DFT results

We ran anisotropic Eliashberg theory in r2SCAN on Ga2Ru2LaB [No. 123] and found that its anisotropic Migdal–Eliashberg critical temperature T_c calculated with r²SCAN is 0.0 K.
When Re2Zr (Laves, P63/mmc) is measured, the superconducting temperature is 6.8 K. When Re2Zr [No. 227] is calculated with anisotropic Eliashberg theory in r2SCAN, the anisotropic Migdal–Eliashberg critical temperature T_c calculated with r²SCAN is 17.8 K.
When IrRhY2 [No. 225] is calculated with anisotropic Eliashberg theory in r2SCAN, the anisotropic Migdal–Eliashberg critical temperature T_c calculated with r²SCAN is 0.0 K.
We ran anisotropic Eliashberg theory in r2SCAN on SnMgY [No. 139] and found that its anisotropic Migdal–Eliashberg critical temperature T_c calculated with r²SCAN is 0.0 K.